{"formula": "MoPt₄", "sg": "#139", "case": "(110) surface plane, d_slab = 7.7 Å", "xc": "DFT (r2SCAN)", "surface energy per unit area [J/m^2]": 2.32}
{"formula": "Cs₂CuMnCl₆", "sg": "#139", "case": "(100) surface plane, d_slab = 7.2 Å", "xc": "r²SCAN+rVV10", "remark": "doubtful: it includes the strain energy of another functional's geometry", "surface energy per unit area [J/m^2]": 0.29}
{"formula": "MgRhZn", "sg": "#139", "xc": "DFT (PBEsol)", "DOS within ~0.2 eV of EF [states/eV per atom]": 0.444, "c11 [GPa]": 94.59, "c12 [GPa]": 98.08, "c13 [GPa]": 71.88, "c33 [GPa]": 138.6, "c44 [GPa]": -6.62}
{"formula": "HfSHBr", "sg": "#160", "case": "2D form, 2L", "xc": "r²SCAN+D3(BJ)", "hole effective mass (harmonic mean over directions) [m_0]": 0.601}